Task: estimate the r2SCAN+rVV10 result for the reaction Ge-H* + AlMe2(OiPr) → Ge-Me* + AlHMe(OiPr) (ligand's swap with surface hydrogen) on Ge(100)-(2×1), with one H on each dimer atom (1.28 nm² cell).
Answer: Ge-C bond length of the newly formed bond in the product 1.97 Å